{"compound": "bare tetragonal W2N(001), of the β-Mo2N type", "system": "ordered monolayer of the phosphonic acid C8H19O3P (R-PO(OH)2 → RPO3H* + ½ H2, R = octyl), 3.64 molecules per nm², 2 per cell", "method": "optB88-vdW on rev-vdW-DF2 geometries", "remark": "not checked against measurements; noisy by about 0.05 eV", "work function of the uncoated surface [eV]": 4.24}
{"compound": "bare θ-TaN(0001), ending in Ta", "system": "ordered monolayer of the amine C8H19N (R-NH2 → RNH2*, R = octyl), 4.48 molecules per nm², 1 per cell", "method": "optB88-vdW on rev-vdW-DF2 geometries", "remark": "not checked against measurements; noisy by about 0.05 eV", "work function of the uncoated surface [eV]": 5.27}
{"compound": "bare Al(111)", "system": "ordered monolayer of the thiol C6H5F9S (R-SH → RS* + ½ H2, R = 1H,1H,2H,2H-perfluorohexyl), 2.42 molecules per nm², 1 per cell", "method": "rev-vdW-DF2", "remark": "not checked against measurements", "work function of the uncoated surface [eV]": 4.24}
{"compound": "bare RuO2(110)", "system": "ordered monolayer of the phosphonic acid C18H39O3P (R-PO(OH)2 → RPO3H* + H*, R = octadecyl, H* on a surface anion), 3.4 molecules per nm², 2 per cell", "method": "r2SCAN+rVV10 on rev-vdW-DF2 geometries", "remark": "not checked against measurements; r2SCAN+rVV10's magnetism here may be an artefact", "work function of the uncoated surface [eV]": 5.62}
{"compound": "adsorbate-free TiN(100)", "system": "ordered monolayer of the alcohol C12H26O (R-OH → RO* + ½ H2, R = dodecyl), molecules packed at 4.48 per nm², 2 to a cell", "method": "optB88-vdW on rev-vdW-DF2 geometries", "remark": "not checked against measurements; noisy by about 0.05 eV", "work function of the uncoated surface [eV]": 3.19}
{"compound": "unmodified molybdenum (110)", "system": "ordered monolayer of the carboxylic acid C7H5F9O2 (R-COOH → RCOO* + ½ H2, R = 1H,1H,2H,2H-perfluorohexyl), molecules packed at 2.38 per nm², 1 to a cell", "method": "r2SCAN+rVV10 on rev-vdW-DF2 geometries", "remark": "not checked against measurements", "work function of the uncoated surface [eV]": 4.76}
{"compound": "unmodified copper (110)", "system": "ordered monolayer of the thiol C4H10S (R-SH → RS* + ½ H2, R = butyl), molecules packed at 3.72 per nm², 1 to a cell", "method": "optB88-vdW on rev-vdW-DF2 geometries", "remark": "not checked against measurements; noisy by about 0.05 eV", "work function of the uncoated surface [eV]": 4.75}
{"compound": "unmodified silver (111)", "system": "ordered monolayer of the thiol C6HF5S (R-SH → RS* + ½ H2, R = pentafluorophenyl), molecules packed at 3.47 per nm², 2 to a cell", "method": "rev-vdW-DF2", "remark": "not checked against measurements", "work function of the uncoated surface [eV]": 4.78}
{"compound": "unmodified gold (111)", "system": "ordered monolayer of the carboxylic acid C7H5F9O2 (R-COOH → RCOO* + ½ H2, R = 1H,1H,2H,2H-perfluorohexyl), molecules packed at 2.29 per nm², 1 to a cell", "method": "optB88-vdW on rev-vdW-DF2 geometries", "remark": "not checked against measurements; noisy by about 0.05 eV; without the herringbone reconstruction", "work function of the uncoated surface [eV]": 5.50}
{"compound": "unmodified nickel (111)", "system": "ordered monolayer of the sulfonic acid C12H26O3S (R-SO3H → RSO3* + ½ H2, R = dodecyl), molecules packed at 4.81 per nm², 1 to a cell", "method": "optB88-vdW on rev-vdW-DF2 geometries", "remark": "not checked against measurements; noisy by about 0.05 eV", "work function of the uncoated surface [eV]": 5.39}